DFT results

* Ta5NbMo6 [Immm], neutral Nb-on-Ta antisite (site 2 of 3), 24-atom cell: DFT-HSE06 density of states within about 0.4 eV of the Fermi level 0.643 states/eV per atom
* Pt4NiCu4 [I4/mmm], (001) surface, 5.5 Å film: DFT-PBEsol density of states within about 0.2 eV of the Fermi level 1.227 states/eV per atom, spin polarisation near the Fermi level -10.03 %, largest spin moment on one atom 0.975 μB
* Pt3Al [P4/mbm], Zn substituting for Pt (site 2 of 3), 1 in 24: r²SCAN+D3(BJ)-ATM substitution energy -0.4 eV
* YRu4P2 [P42/mnm], (001) surface, 7.5 Å film: DFT-HSE06 density of states within about 0.2 eV of the Fermi level 0.711 states/eV per atom